DFT results

Formula & Space group & Method & Result \\
\hline
Pb7Mn2Si6O21 & P-1 & r²SCAN & net spin moment 0.00 μB/atom \\
wurtzite GaN & P63mc & r2SCAN's bands fitted to HSE06's (with spin-orbit coupling) & HSE06+SOC band gap of the bands used 3.19 eV \\
ScMgB4 & Pmma & r²SCAN & shear modulus 171 GPa; modulus of elasticity 387 GPa \\
Cs2Ag2Cu2TaVTe8 & P21 & r2SCAN+rVV10 & compression modulus 20 GPa \\
CsLiBe2I3Br3 & P1 & r2SCAN+rVV10 & theoretical E_gap 4.72 eV \\
La2Rh3PdGe4 & P-4m2 & anisotropic Eliashberg theory in r2SCAN & superconducting transition temperature from anisotropic Eliashberg theory with the r2SCAN functional 7.1 K \\
Pb6TiO8 & P21/c & r²SCAN & V/N 19.6 Å³/atom \\
HfTa4As5 & R3m & r2SCAN+rVV10 & net spin moment 0.00 μB/atom \\